At the r2SCAN ΔSCF level, Au substituting for Hf (AuHf) in ordered Hf₀.₅Zr₀.₅O₂ in Pc (polar orthorhombic phase, Hf and Zr in alternate (001) planes, charge -1, atom: O with 1 Au at 2.00 Å, 1 Hf at 2.14 Å and 1 Zr at 2.18 Å, 2.0 Å from the defect) (remark: such values missed their lab check) shows a core-level O 1s binding-energy shift (relative to the same site in the perfect crystal) of 0.10 eV, a core-level O 1s binding-energy shift (relative to the mean over O's sites in the perfect crystal) of -0.12 eV, an initial-state part of the O 1s shift (relative to the same site in the perfect crystal) of 0.55 eV and a final-state (screening) part of the O 1s shift (relative to the same site in the perfect crystal) of -0.45 eV.
At the HSE06-D3(BJ)//r2SCAN+rVV10 level, the reaction O-H* + HfCl4 → O-HfCl3* + HCl at a full inhibitor layer of trimethoxy(phenyl)silane (bound by SiPh(OMe)3 + H* → SiC8H11O2* + CH4O; 2.1 per nm²), less one molecule per cell, on a-SiO₂ with an OH site density of 4.1 sites/nm² (in-plane cell area 1.45 nm²) (remark: not checked against measurements; one patch of a glass that a learned potential made; the reference layer relaxed to a lower form; the slab has a lower form) shows a transition-state energy (relative to the separated reactants) of -0.69 eV, an activation barrier (from the adsorbed state) of 0.80 eV, a shift of the transition-state energy by the inhibitor (inhibited less uninhibited surface, each at its best site) of 0.04 eV, a reaction energy (from the separated reactants to the adsorbed products) of -1.01 eV and a reaction energy (from the separated reactants to the separated products) of -0.67 eV.
At the RPBE ΔSCF on r2SCAN+rVV10 geometries level, a Cl atom (in Cl4Mo; bonded to Mo, and to Cu of the surface; one of 2 alike) of the adsorbed product of the step MoCl5 → MoCl4* + Cl* on uncovered (111) face of copper (surface coverage 1.14 nm⁻²) (remark: its lab check passed, but had no case like this; the product may have lower forms) shows a core-level Cl 2p3/2 binding energy (from the Fermi level, calibrated to one measured line) of 198.37 eV.
At the ωB97M-V//PBE0-D3(BJ) level, the gas-phase reaction ZrMeCl3 → ZrCl3 + Me (remark: not checked against measurements) shows a bond dissociation enthalpy at 298 K of 293.9 kJ/mol, a Gibbs energy of reaction at 298 K and 1 bar of 250 kJ/mol, a Gibbs energy of reaction at 500 K and 1 bar of 220 kJ/mol and a Gibbs energy of reaction at 700 K and 1 bar of 191 kJ/mol.
At the r2SCAN + transition-state theory with r2SCAN vibrations level, an adatom of silicon on the B20 RhSi(100) surface terminated by both rhodium and silicon (unreconstructed, termination with the lowest surface energy) (remark: this method missed its lab check on pure metals' adatoms) shows a log10 of the defect's own diffusion coefficient in cm²/s at 300 °C (along the slower of two perpendicular surface axes) of -8.0, a log10 of the surface mass-transport diffusivity δD in cm³/s at 100 °C (along the slower of two perpendicular surface axes, stoichiometric crystal) of -33.9, a log10 of the surface mass-transport diffusivity δD in cm³/s at 300 °C (along the slower of two perpendicular surface axes, stoichiometric crystal) of -25.2 and a log10 of the surface mass-transport diffusivity δD in cm³/s at 400 °C (along the slower of two perpendicular surface axes, stoichiometric crystal) of -22.8.
At the r2SCAN-D4//ωB97X-D3(BJ) level, an intermediate of the gas-phase reaction Zr(N(CH3)2)4 + cyclo[OSiH2OSiH2] → Zr(OSiH2OSiH2N(CH3)2)(N(CH3)2)3 (singlet, with both the old and the new bonds; second reactant: a molecular model of a siloxane ring of two Si; surface modeled: silica) (remark: not checked against measurements) shows an enthalpy at 298 K relative to the separated reactants of -124.3 kJ/mol.
At the CCSD(T)//ωB97X-D3(BJ) level, gaseous NbCl (name: niobium monochloride) (remark: not checked against measurements; a ground state's spin is unsure) shows an adiabatic electron affinity of 1.07 eV and an anion vertical detachment energy of 1.21 eV.
At the GGA-PBEsol level, substitutional Cl (Cl_Mo) in the off-centre configuration in Mo₃Si in Pm3̄n (remark: not checked against measurements) shows a formation energy relative to that of Cl's most stable site (extreme Mo-rich limit, where a native defect costs no energy) of 1.33 eV, a formation energy relative to that of Cl's most stable site (extreme Si-rich limit, where a native defect costs no energy) of 0.00 eV and a formation energy relative to that of Cl's most stable site (chemical potentials midway between their two extremes) of 0.00 eV.
According to rev-vdW-DF2, NO adlayer on Al-terminated Al₃Ta(110) (slab cell with a surface area of 1.4 nm²) (remark: at best metastable in rev-vdW-DF2) has a work function (2.9 per nm²) of 4.96 eV.
According to HSE06-D3(BJ)//r2SCAN+rVV10, the reaction GeCl4(g) → GeCl3* + Cl* (dissociative adsorption; GeCl3 goes to the Si atom and Cl to the Ge atom) at neighbouring atoms of two dimers in one row (bare Si and bare Ge) on hydrogen-passivated (2×1) reconstruction of the silicon (001) surface, outside the reaction site (in-plane supercell area 2.36 nm²) (remark: not checked against measurements) has an adsorption energy before reaction (negative if bound) of -0.55 eV, a reaction energy (from the separated reactants to the product) of -3.09 eV and a reaction energy (from the separated reactants to the product, at the best site found) of -3.42 eV.
According to RPBE//rev-vdW-DF2, HCHO* → CH₂* + O* on Mo(321) (remark: not checked against measurements) has a reaction energy (each species adsorbed separately) of -1.28 eV.
At the B2GP-PLYP-D3(BJ)//ωB97X-D3(BJ) level, TaClBr₂⁺ formation from gas-phase TaCl₂Br₂ (e⁻ + TaCl₂Br₂ → TaClBr₂⁺ + Cl + 2e⁻) (remark: not checked against measurements) shows a thermochemical threshold energy at 0 K of 11.74 eV.
At the LAK + Landauer transport level, B at the Σ3(112)[11̄0] symmetric tilt GB in fcc Rh (interstitial occupancy, solute areal density of 2.83×10¹⁴ cm⁻²) (remark: the same calculation in r2SCAN missed its lab check on pure metals' clean boundaries; may not be converged) shows a specific resistance added to the clean boundary's of 0 fΩ m², a specific resistance of 0.347 fΩ m², a mean electron reflection probability of 44.7 % and a Landauer conductance per area of 1.287 ×10¹⁵ S/m².
According to PBE0-D3(BJ)//ωB97X-D3(BJ), gaseous Ti(NMe2)3 (name: tris(dimethylamido)titanium) (remark: not checked against measurements) has a vertical ionization energy of 5.81 eV and an adiabatic ionization energy of 5.60 eV.
According to rev-vdW-DF2 on r2SCAN+rVV10 geometries, the reaction Si-Si + NH3 → Si-NH2 + H-Si of one molecule with one Si-Si bond in hydrogenated amorphous silicon (a-Si:H) containing 10% hydrogen (H₁₂Si₁₀₈ supercell) (min. found across such bonds) (remark: barely checked against measurements; a learned potential made the glass; some cells of the glass have a lower form; probably about 0.2 eV too low, to judge by coupled cluster on molecules; the energy may include a settling of the glass) has a transition-state energy (relative to the free gas and the empty glass) of 0.44 eV.
According to rev-vdW-DF2//r2SCAN+rVV10, the reaction CH3* + H* → CH4(g) (recombinative desorption) at two bonded surface atoms (Ga-CH3 and N-H) on otherwise adsorbate-free GaN(101̄0) surface (in-plane supercell area 1.32 nm²) (remark: r2SCAN+rVV10 missed its lab check on barriers) has an activation barrier of 2.33 eV and a reverse barrier (from the adsorbed products) of 1.03 eV.